Simulation summary

We ran harmonic transition-state theory on rev-vdW-DF2 on the reaction Rh(C2H4)2(Cp)* → Rh(C2H4)(Cp)* + C2H4* on Rh(111) precovered with 3.8 NH per nm² (simulation cell of 1.57 nm² in the surface plane) (remark: this method missed its lab check on clean surfaces' barriers; any barrier to entering the layer is left out; only an estimate, as no saddle converged; may be too fast, as any rise to the separated fragments isn't counted) and found that its base-10 logarithm of the reaction probability per incident gas molecule at 300 °C, if not blocked by the layer is -4.0.

When the reaction AlH(CH3)2* → AlH(CH3)* + CH3* on Al/Rh-terminated RhAl(110) is calculated with harmonic transition-state theory on RPBE//rev-vdW-DF2 (remark: only an estimate, as no saddle converged), the log10 γ at 300 °C, γ = reaction probability per gas-surface collision is 0.0.

When the reaction Mo(CH2CHCH2)Cp(CO)2* → MoCp(CO)2* + CH2CHCH2* on Mo(110) precovered with 1.1 (Cp) per nm² (simulation cell of 1.75 nm² in the surface plane) is calculated with harmonic transition-state theory on rev-vdW-DF2 (remark: this method missed its lab check on clean surfaces' barriers; the saddle has no imaginary mode on a rigid slab; may be too fast, as any rise to the separated fragments isn't counted), the base-10 logarithm of the reaction probability per incident gas molecule at 300 °C, if not blocked by the layer is 0.0.

We ran harmonic transition-state theory on r²SCAN+rVV10//rev-vdW-DF2 on the reaction Ru(cymene)(chd)* → Ru(cyclo[C(C(CH3)2)CHCHC(CH3)CHCH])(chd)* + H* on Ru(0001) precovered with 5.0 H per nm² (1.59 nm² cell, chd: 1,3-cyclohexadiene, cymene: p-cymene) (remark: the same calculation in rev-vdW-DF2 missed its lab check on clean surfaces' barriers; the search may have missed a lower arrangement of the layer; any barrier to entering the layer is left out; may be too fast, as any rise to the separated fragments isn't counted) and found that its base-10 logarithm of the reaction probability per incident gas molecule at 300 °C, if not blocked by the layer is 0.0.